DFT results

Task: estimate the r²SCAN+U result for WBO₄ (Amm2).
Answer: net magnetic moment 0.00 μB per atom

Task: estimate the HSE06 hybrid DFT result for ordered Cd₀.₅Zn₀.₅O (P4̄m2).
Answer: formation energy -1.24 eV per atom